HSE06 hybrid DFT gives monoclinic PbCd3S4 in Cc a theoretical VBM–CBM gap of 1.9 eV.